Calculated properties

With rev-vdW-DF2, we obtain for the dissociation of adsorbed CHCHCHCHC into adsorbed CHCHCH and CHC on the Si-terminated Mo5Si3(110) surface (remark: this method missed its lab check) an activation barrier from the adsorbed reactant of 1.31 eV.
With HSE06, we obtain for an As vacancy near the pseudomorphic In0.5Ga0.5As/InP(001) interface (9.6 Å into the In0.5Ga0.5As from interface 2, at a site bonded to 2 Ga + 2 In) (remark: one site in one model; this method missed its lab check) an isotropic Ga-69 hyperfine coupling of the atom with the most spin (charge state -2) of 805.8 MHz.
With r2SCAN+rVV10 on rev-vdW-DF2 geometries, we obtain for an ordered monolayer of the thiol C6HF5S (R-SH → RS* + H*, R = pentafluorophenyl, H* on a surface anion) on bare monoclinic HfO2(001) substrate (2.53 molecules per nm², 2 per cell) (remark: this kind of calculation missed its lab check; such changes were mostly too negative; the surface may rebuild to a lower form; includes a rearrangement of the surface) a change in work function on coating (the step in the vacuum level, with no band bending) of 0.60 eV.
Calculations on the vapor-phase conversion of ScBr3 and GeH3 into ScBr2 and GeH3Br by an abstraction mechanism with CCSD(T)//ωB97X-D3(BJ) (remark: the same calculation in ωB97M-V missed its lab check on activation energies; the saddle lies below the separated products; a lower saddle may exist; its basis overbinds saddles with such heavy atoms, so the barrier is probably too low) yield an activation enthalpy at 298 K (from separated reactants, doublet path) of 2.9 kJ/mol.
Calculations on Si substituted for a single top-layer atom at the (100) face of ferromagnetic Ni with rev-vdW-DF2 (remark: this method missed its lab check on pure metals) yield a substitution energy (Si taken from solid Si, Ni returned to ferromagnetic solid Ni) of -1.80 eV and a segregation energy (from the like site 5.2 Å deep, negative if this site is favored) of -0.21 eV.
With rev-vdW-DF2, we obtain for the reaction Rh(C2H4)2(Cp)* → Rh(cyclo[CCHCHCHCH])(C2H4)2* + H* on Rh(100) (remark: this method puts whole depositions too far uphill; an adsorbate's ring lies on the surface, and has nearly left its metal) a reaction energy (each species adsorbed separately) of -0.63 eV.
Calculations on a Si atom (bonded to 4 O, and to N of the surface) of intact adsorbed Si(OEt)4 on bare (100) face of TiN (coverage 0.86 per nm²) with r2SCAN on r2SCAN+rVV10 geometries yield a Bader charge of Si (ground state) of 3.16 e.
With LAK + Landauer transport, we obtain for the zinc-containing [1-10] symmetric tilt boundary Σ11(332) in bcc molybdenum (substituting for Mo, 4.3 solute atoms per nm²) (remark: the same calculation in r2SCAN missed its lab check on pure metals' clean boundaries; may not be converged) a specific resistance added to the clean boundary's of -0.067 fΩ m², a specific resistance of 0.890 fΩ m², a mean electron reflection probability of 50.7 % and a Landauer conductance per area of 0.5698 ×10¹⁵ S/m².
With ωB97M-V/C-PCM//B3LYP-D4, we obtain for rupture of the Si–O linkage of Si(CH2CH2CF3)(CH3)2–OSiH3 by aqueous H3PO4, as a cluster model of a silylated oxide or low-k film (3 further explicit waters, etchant at 1 mol/L, direct path with no adduct) (remark: this method missed its lab check; the change with temperature is unreliable) a log10 of the Eyring rate per bond in s⁻¹ (80 °C, 1 mol/L of etchant) of -5.3 and a log10 of the Eyring rate per bond in s⁻¹ (160 °C, 1 mol/L of etchant) of -3.9.
Calculations on an Ar interstitial in alpha-As2Se3 with r2SCAN+rVV10 with HSE06 band edges (remark: the carriers may be the host's own; a lower state may be missing; the guest may have taken a host atom's site) yield a transition level above valence band (+2/0) of 0.33 eV and a transition level below conduction band (+2/0) of 1.66 eV.
With r2SCAN+rVV10, we obtain for a single Cu adatom on the Al(111) surface alloy with 25 at.% Ta in the outermost layer (remark: not checked against measurements; the adatom is metastable, as it's lower once it enters or rearranges the surface; the added element's arrangement is assumed) a hopping diffusion barrier in the easiest direction of 0.274 eV.
With HSE06 on r2SCAN geometries, we obtain for an O atom (neighbours Ga at 1.86 Å (which has 4 O), Ga at 1.92 Å (3 O), Ga at 1.92 Å (5 O); 3.08 Å from the defect) at an O vacancy holding one H (charge -1; as H on metal; the missing O was bonded to 3 Ga; nearest metals Ga at 1.5 Å, Ga at 1.8 Å, Ga at 2.2 Å, Ga at 3.3 Å and Ga at 3.4 Å) in Ga2O3 in the amorphous state (remark: such values missed their lab check; a learned potential made the glass; metals trap two of the electrons) a quadrupole coupling C_Q of ¹⁷O of 5.24 MHz and a field-gradient asymmetry η of 0.49.